With r²SCAN+rVV10, we obtain for I4/mmm TiGa3 (001) on Fm-3m Cu (100), lattice match 3 an interfacial work of separation of 3.03 J m-2, a closest atomic contact across the interface of 2.36 Å and a contact potential difference of -0.262 eV. With r²SCAN+rVV10, we obtain for Im-3m Nb (110) on C2/m Hf2Te (001) an interfacial work of separation of 2.35 J m-2, a closest atomic contact across the interface of 2.66 Å and a contact potential difference of 1.20 eV. With r²SCAN+rVV10, we obtain for Fm-3m TbAs (100) on Pmmn Cu3Sn (001) an interfacial work of separation of 1.37 J m-2, a closest atomic contact across the interface of 2.41 Å and a contact potential difference of -0.638 eV. Calculations on I4/mmm OsAl2 (001) on Fm-3m BaS (100), lattice match 2 with r²SCAN+rVV10 yield an interfacial work of separation of 0.824 J m-2, a closest atomic contact across the interface of 2.48 Å and an interface dipole (ID) of 1.09 eV.